DFT results

Sc5Se6 (C2/m); r²SCAN; crystal density: 4.82 g/cm^3; formation energy ΔEcp relative to the most competing phases: 22 meV per atom; cohesive energy per atom: 5.13 eV/atom; density of states at the Fermi energy: 0.38 per eV per atom
(010) BaY₄Si₅O₁₇ surface (P2₁/m); r²SCAN; surface formation energy: 1.18 J m⁻²
(011) Ce₂Ru₃Ir₃B₄ surface (P2/m); r²SCAN; E_vac − EF: 3.62 eV
(110) GaAl₃₁N₃₂ surface (P-43m); r²SCAN; surface formation energy: 2.50 J m⁻²